At the HSE06 level, the (110) surface of Nb3In (P4/mmm) (9.6 Å film) (remark: doubtful: it includes the strain energy of another functional's geometry) shows a surface energy per unit area of 2.00 J/m².
According to r2SCAN, the (10-11) surface of hexagonal La2O3 (P-3m1) (11.8 Å film) has a surface energy per unit area of 1.32 J/m².